First-principles data

| crystal | symmetry | system | functional | result |
|---|---|---|---|---|
| CuZn3Po4 | P-43m, cubic | (100) surface plane | r2SCAN+rVV10 | work function 5.17 eV |
| CsSrRh4Ge4 | P4/mmm, tetragonal | - | DFT-r2SCAN | calculated band gap 0.00 eV |